DFT results

- anatase TiO2 (I41/amd) with W on 6.25% of the Ti sites (1.8×10²¹ cm⁻³), periodic array of neutral dopants, at the undoped r2SCAN lattice, no spin-orbit coupling: r2SCAN (remark: not checked against measurements) majority-channel W d-level centroid in the conduction band, E − E_VBM 3.14 eV, majority-spin conduction-band W d level, bottom relative to E_VBM 2.44 eV, top of the tungsten d level, majority spin, in the conduction band, above the valence band edge 3.42 eV, occupation of the majority-spin W d level in the conduction band 50 %, share on W of the majority-spin W d level in the conduction band 39 %